Simulation summary

Al₄C₇Si₄ [R3̄m, rhombohedral] by diffusion Monte Carlo on cohesion (with LDA's fixed nodes) → DMC cohesive energy 5.99 eV per atom
AlCNSi [P3m1, trigonal] by diffusion Monte Carlo on cohesion (with LDA's fixed nodes) → DMC cohesive energy 6.11 eV per atom
B₄₆C₁₃ [P1, triclinic] by diffusion Monte Carlo on cohesion (with LDA's fixed nodes) → DMC cohesive energy 6.48 eV per atom
BaSrBr4 [P21/m] by diffusion Monte Carlo on cohesion (with LDA's fixed nodes) → DMC cohesive energy 4.12 eV per atom
alpha-quartz silica by diffusion Monte Carlo on cohesion (with LDA's fixed nodes) → DMC cohesive energy 6.51 eV per atom [observed: cohesive energy = 6.3861 eV per atom (α-quartz, 0 K)]
scandium thiophosphate (ScPS₄) [P1̄, triclinic] by diffusion Monte Carlo on cohesion (with LDA's fixed nodes) → DMC cohesive energy 4.18 eV per atom
Al₂O₇Sb₂Sr [R32, rhombohedral] by diffusion Monte Carlo on cohesion (with LDA's fixed nodes) → DMC cohesive energy 5.38 eV per atom
MgBeSiC2 [P3m1] by diffusion Monte Carlo on cohesion (with LDA's fixed nodes) → DMC cohesive energy 5.10 eV per atom
Be₂H₆Mg [C2/c, monoclinic] by diffusion Monte Carlo on cohesion (with LDA's fixed nodes) → DMC cohesive energy 2.64 eV per atom
chalcopyrite As₂BeSi [I4̄2d, tetragonal] by diffusion Monte Carlo on cohesion (with LDA's fixed nodes) → DMC cohesive energy 3.75 eV per atom
α-boron suboxide by diffusion Monte Carlo on cohesion (with LDA's fixed nodes) → DMC cohesive energy 6.34 eV per atom
ditellurium bromide (Te₂Br) [C2/m, monoclinic] by diffusion Monte Carlo on cohesion (with LDA's fixed nodes) → DMC cohesive energy 2.13 eV per atom
AsBO₆Si [P1, triclinic] by diffusion Monte Carlo on cohesion (with LDA's fixed nodes) → DMC cohesive energy 5.65 eV per atom
Be₈C₃MgN₂ [P3̄m1, trigonal] by diffusion Monte Carlo on cohesion (with LDA's fixed nodes) → DMC cohesive energy 4.98 eV per atom
BeI₄Sr [I4₁/a, tetragonal] by diffusion Monte Carlo on cohesion (with LDA's fixed nodes) → DMC cohesive energy 3.04 eV per atom
alpha-aluminum fluoride by diffusion Monte Carlo on cohesion (with LDA's fixed nodes) → DMC cohesive energy 5.46 eV per atom [observed: cohesive energy = 5.35 eV per atom (heats of formation)]
magnesium metaborate (MgB₂O₄) [Pccn, orthorhombic] by diffusion Monte Carlo on cohesion (with LDA's fixed nodes) → DMC cohesive energy 6.34 eV per atom
rubidium hexaiodotellurate (Rb₂TeI₆) [Fm3̄m, cubic] by diffusion Monte Carlo on cohesion (with LDA's fixed nodes) → DMC cohesive energy 2.18 eV per atom
Al2CO [Pna21] by diffusion Monte Carlo on cohesion (with LDA's fixed nodes) → DMC cohesive energy 5.80 eV per atom
Al₂P₄Sr₃ [C2/c, monoclinic] by diffusion Monte Carlo on cohesion (with LDA's fixed nodes) → DMC cohesive energy 3.99 eV per atom
Be₄CCaN₂ [P3̄m1, trigonal] by diffusion Monte Carlo on cohesion (with LDA's fixed nodes) → DMC cohesive energy 4.72 eV per atom
zinc-blende BeSe [F-43m] by diffusion Monte Carlo on cohesion (with LDA's fixed nodes) → DMC cohesive energy 3.96 eV per atom [observed: cohesive energy = 725 kJ/mol (heats of formation)]
calcium carbide (CaC₂) [I4/mmm, tetragonal] by diffusion Monte Carlo on cohesion (with LDA's fixed nodes) → DMC cohesive energy 5.87 eV per atom
I₄KP₃ [P2₁/c, monoclinic] by diffusion Monte Carlo on cohesion (with LDA's fixed nodes) → DMC cohesive energy 2.45 eV per atom
lithium hexafluoroarsenate (LiAsF₆) [R3̄, rhombohedral] by diffusion Monte Carlo on cohesion (with LDA's fixed nodes) → DMC cohesive energy 3.86 eV per atom
CCaClSc [P6₃mc, hexagonal] by diffusion Monte Carlo on cohesion (with LDA's fixed nodes) → DMC cohesive energy 4.77 eV per atom
AlC₄NSi₄ [R3m, rhombohedral] by diffusion Monte Carlo on cohesion (with LDA's fixed nodes) → DMC cohesive energy 6.34 eV per atom
isokite (CaFMgO₄P) by diffusion Monte Carlo on cohesion (with LDA's fixed nodes) → DMC cohesive energy 5.59 eV per atom
aluminum phosphate (AlPO₄) [I4̄, tetragonal] by diffusion Monte Carlo on cohesion (with LDA's fixed nodes) → DMC cohesive energy 5.91 eV per atom
K₂[B(OH)₃](C₄H₂O₄) [P2₁2₁2₁, orthorhombic] by diffusion Monte Carlo on cohesion (with LDA's fixed nodes) → DMC cohesive energy 4.91 eV per atom
SiNF [Pca21] by diffusion Monte Carlo on cohesion (with LDA's fixed nodes) → DMC cohesive energy 5.69 eV per atom
orthorhombic dicalcium silicide by diffusion Monte Carlo on cohesion (with LDA's fixed nodes) → DMC cohesive energy 3.24 eV per atom